Calculations on the orthorhombic GeO8Y4(010) surface (space group Pnma) (terminated by a half-occupied layer of O over a half-occupied layer of Y, a half-occupied layer of Y, a half-occupied layer of O and O, from the bulk band edges) with HSE yield a conduction band minimum below the vacuum level of 0.64 eV. With r²SCAN, we obtain for the rhombohedral ErNaSe2(0001) surface (space group R-3m) (terminated by a half-occupied layer of Na over Se, from the bulk band edges) (remark: 4f levels left out) a conduction band minimum below the vacuum level of 0.92 eV. Calculations on the (01-15) surface of CuCrO2 (space group R-3m) (ending in half a plane of Cu over CrO2, from the bulk band edges) with r2SCAN+U yield a conduction band minimum below the vacuum level of 2.71 eV. With r2SCAN+rVV10, we obtain for the (100) surface of CdZn3Se4 (space group P-4m2) (ending in CdZnSe2 over Zn2Se2, from the bulk band edges) a conduction band minimum below the vacuum level of 4.35 eV. Calculations on the (10-10) surface of BaCaAs2 (space group P-6m2) (ending in Ba over 2 As, from the bulk band edges) with r2SCAN+rVV10 yield a conduction band minimum below the vacuum level of 1.64 eV. Calculations on the defect chalcopyrite Ga2MnS4(102) surface (terminated by S over MnGa2S3, from the bulk band edges) with HSE yield a conduction band minimum below the vacuum level of 3.55 eV. With HSE, we obtain for the orthorhombic CrF5Rb2(001) surface (space group Pnma) (terminated by Rb over F, from the bulk band edges) a conduction band minimum below the vacuum level of 0.32 eV. Calculations on the tetragonal Bi4F2OSr8(103) surface (space group I4/mmm) (terminated by a half-occupied layer of SrO over Sr, from the bulk band edges) with r2SCAN+rVV10 yield a conduction band minimum below the vacuum level of 1.15 eV. Calculations on the orthorhombic SSe(010) surface (space group Fddd) (terminated by S over 2 Se, from the bulk band edges) with HSE yield a conduction band minimum below the vacuum level of 3.77 eV. With r2SCAN+rVV10, we obtain for the anti-Ruddlesden–Popper As2Ba4O(101) surface (terminated by a half-occupied layer of BaO over Ba, from the bulk band edges) a conduction band minimum below the vacuum level of 1.28 eV. Calculations on the (100) surface of HgCd3Te4 (space group P-4m2) (ending in Cd2Te2 over HgCdTe2, from the bulk band edges) with r2SCAN+rVV10 yield a conduction band minimum below the vacuum level of 4.65 eV. With r²SCAN, we obtain for the rhombohedral F6IrZn(0001) surface (space group R-3) (terminated by 3 F over Ir, from the bulk band edges) a conduction band minimum below the vacuum level of 7.98 eV. With HSE, we obtain for the monoclinic CsFO7P2Si(100) surface (space group P2_1) (terminated by O over F, O and Si, from the bulk band edges) a conduction band minimum below the vacuum level of 2.01 eV. With HSE, we obtain for the triclinic Ca(H2PO4)2·H2O(010) surface (space group P-1) (terminated by H over a half-occupied layer of O, H, O, H and O, from the bulk band edges) a conduction band minimum below the vacuum level of 1.14 eV. With r2SCAN+rVV10, we obtain for the tetragonal AgInMg2Te4(110) surface (space group I-42m) (terminated by Mg2Te2 over AgInTe2, from the bulk band edges) a conduction band minimum below the vacuum level of 4.07 eV. With r²SCAN, we obtain for the (110) surface of SrB4O7 (space group Pmn21) (ending in SrO over O, from the bulk band edges) a conduction band minimum below the vacuum level of -1.44 eV. Calculations on the cubic Bi12O20Si(310) surface (space group I23) (terminated by Bi (out of Bi2O3) over a half-occupied layer of O, 3 O, a half-occupied layer of O, O, BiO3 (out of Bi2O3) and Bi2O, from the bulk band edges) with r²SCAN yield a conduction band minimum below the vacuum level of 2.37 eV. Calculations on the orthorhombic MnN2Si(100) surface (space group Pna2_1) (terminated by N over MnSi, from the bulk band edges) with HSE yield a conduction band minimum below the vacuum level of 1.58 eV. Calculations on the (101) surface of Lu2MoO6 (space group I-42m) (ending in LuO over O, from the bulk band edges) with r²SCAN yield a conduction band minimum below the vacuum level of 3.38 eV. Calculations on the monoclinic AsSb3Sn2Zn2(100) surface (space group C2) (terminated by a half-occupied layer of Sb over ZnSn, from the bulk band edges) with r2SCAN+rVV10 yield a conduction band minimum below the vacuum level of 4.53 eV. With r²SCAN, we obtain for the monoclinic Nb2O15P4(001) surface (space group P2_1) (terminated by O over O, O, O and Nb, from the bulk band edges) a conduction band minimum below the vacuum level of 4.74 eV. Calculations on the tetragonal CuIn2PS2(116) surface (space group I-4m2) (terminated by InS over CuP, from the bulk band edges) with r²SCAN yield a conduction band minimum below the vacuum level of 4.68 eV. Calculations on the trigonal F6GaInMg(11-20) surface (space group P312) (terminated by F over F and F, from the bulk band edges) with r²SCAN yield a conduction band minimum below the vacuum level of 2.44 eV. With HSE, we obtain for the orthorhombic CaGa2S4(001) surface (space group Fddd) (terminated by a half-occupied layer of Ca over S, from the bulk band edges) a conduction band minimum below the vacuum level of 1.51 eV. Calculations on the tetragonal Cu2O2S2Sr2Zn(103) surface (space group I4/mmm) (terminated by ZnO over Sr, from the bulk band edges) with HSE yield a conduction band minimum below the vacuum level of 2.04 eV. Calculations on the weberite-type La3O7Ta(101) surface (terminated by a half-occupied layer of O over O and O, from the bulk band edges) with HSE yield a conduction band minimum below the vacuum level of 1.67 eV. With r²SCAN, we obtain for the orthorhombic AgPS4Zn(010) surface (space group Pna2_1) (terminated by ZnS over S, from the bulk band edges) a conduction band minimum below the vacuum level of 3.71 eV. Calculations on the monoclinic Hf3S8Sn2(31-1) surface (space group C2/m) (terminated by S over S and Hf, from the bulk band edges) with HSE yield a conduction band minimum below the vacuum level of 4.53 eV. Calculations on the monoclinic Al2As3Ga(33-1) surface (space group Cc) (terminated by Al2As3Ga over Al2As3Ga, from the bulk band edges) with r²SCAN yield a conduction band minimum below the vacuum level of 3.67 eV. With HSE, we obtain for the orthorhombic CHKN2(010) surface (space group P2_12_12_1) (terminated by H over H and CN2, from the bulk band edges) a conduction band minimum below the vacuum level of 0.14 eV. With HSE, we obtain for the tetragonal BrNU(001) surface (space group P4/nmm) (terminated by Br over U, from the bulk band edges) a conduction band minimum below the vacuum level of 3.76 eV. Calculations on the (110) surface of KSbS2 (space group C2/c) (ending in K over S, from the bulk band edges) with r2SCAN+rVV10 yield a conduction band minimum below the vacuum level of 2.16 eV.